First-principles data

V2Pt2S3Se5 (Cm), Cl substituting for S (site 2 of 3), 1 in 6 by HSE06+D3(BJ) → theoretical largest gap near EF 0.382 eV, theoretical energy separation between the highest filled and lowest empty states 0.382 eV, total magnetization of the cell 5 Bohr magnetons, maximum atom-resolved spin moment 1.908 Bohr magnetons
Pd₃AuSn₂Sb₆ (0001) (R-3, No. 148), thickness t = 3.8 Å by N12 → work function Φ 4.25 eV
YCo2Ge2 (P4/nmm) by PBEsol+DMFT → largest persistent d-electron local moment in the paramagnet 0.183 Bohr magnetons, max. d-shell μ_inst 1.425 Bohr magnetons, quasiparticle mass enhancement factor m*/mb 1.289
MgBe₂N₂ (10-11) (P-3m1, No. 164), thickness t = 6.8 Å by HSE06 → theoretical bandgap 3.74 eV
W2Mo4RuIr (Pmmm) by vdW-DF3-opt1 → formation energy -0.01 eV/atom
Cs₂OsZnC₆N₆ (Fm-3m, No. 225) by r2SCAN → lattice parameter a 10.62 Å
Y₆PbGeC₂ (Fm-3m, No. 225) by PBEsol → mean density of states in a window of roughly ±0.4 eV centred on EF 0.428 states/eV per atom, shear modulus (VRH average) 65.19 GPa, aggregate Young's modulus Y (VRH) 156.3 GPa, mixing energy relative to Y₃GeC and Y₃PbC in the Pm-3m structure 5.557 meV/atom, Poisson's ratio (Hill) 0.199, longitudinal sound velocity vl (polycrystalline) 5.268 km/s
BaAu2GaAl (I-4m2), (100) surface, 8.9 Å film by PET-OMAD-S (machine-learned potential) → surface energy γ 0.81 J/m²